Simulation summary

Q: What does r2SCAN+rVV10 give for a surface Co atom (bonded to 7 Si, and to Se of the adsorbate; 0.5 Å below the adsorbate-free surface's top heavy atom) beside reacted H2Se (split into HSe (on Co and Si) and H (on Co)) on bare CoSi2(111), ending in a Si-Co-Si trilayer (coverage 0.91 per nm²) (remark: other products may be lower)?
A: The smallest bonded Co–Si distance is 2.29 angstrom, the max. Co-Si bond distance is 2.40 angstrom and the distance from surface Co to the bonded Se atom of the adsorbate is 2.45 angstrom.